[r²SCAN+SOC] zinc tin telluride Zn₃Sn₂Te₅ in C2/m (remark: doubtful: it includes the strain energy of another functional's geometry): formation energy = -0.21 eV per atom
[r²SCAN+D3(BJ)] YBiO2I2 in P4mm, +3% biaxial strain in the (001) plane: calculated band gap = 2.06 eV
[GFN1-xTB (tight binding)] TiMoS3Se in P3m1 (remark: doubtful: it relaxed to a cell whose proportions differ from the given one's by over 8%; without LO-TO splitting): maximum zone-center phonon frequency (no LO-TO splitting) = 360 cm^-1
[rVV10] Sn3Se4Te2 in P-3m1: softest optical mode frequency at q = 0 (negative if unstable) = 19.19 cm^-1